Computed values

β-Si3N4(0001) with 6.0 NH2 and 6.0 NH per nm², one impact of a neutral 50 eV Ar atom, incident along the normal, on a line that passes 1.55 Å from H 0.1 Å above the top and 0.40 Å from H 0.8 Å below the top, slab at 0 K, at the moment of the greatest force on the projectile | RPBE on r2SCAN geometries (remark: not checked against measurements; one trajectory, not a mean) | E_pot − E_pot(slab at rest, projectile at ∞): 15.65 eV
fluorinated (-111)-oriented surface of monoclinic-phase HfO2 with fluorine at 18.3 atoms per square nanometre, one impact of a neutral 25 eV F atom, θ = 0°, impact point 0.1 Å from the uppermost Hf atom, impact parameter 0.54 Å to an F at +1.8 Å and 0.10 Å to an Hf at 0 Å relative to the top, Ts = 0 K, at the instant of maximum projectile force | r2SCAN (remark: not checked against measurements; one trajectory, not a mean) | E_pot − E_pot(slab at rest, projectile at ∞): 10.65 eV
freely suspended single-layer graphene, one impact of a neutral 25 eV Kr atom, incidence along the surface normal, lateral distance 1.10 Å to one C at the top and 1.11 Å to another C at the top, slab temperature 0 K, at peak projectile force | PBEsol on r2SCAN geometries (remark: not checked against measurements; one trajectory, not a mean) | E_pot − E_pot(slab at rest, projectile at ∞): 10.52 eV
bare Si(111), with adatoms and rest atoms (2×2), one impact of a neutral 25 eV Ar atom, normal incidence aimed 1.28 Å from one Si and 1.35 Å from another, these lying 1.3 Å and 1.8 Å below the top respectively, slab at 0 K, at F_max on the projectile | r2SCAN (remark: not checked against measurements; one trajectory, not a mean) | E_pot − E_pot(slab at rest, projectile at ∞): 9.81 eV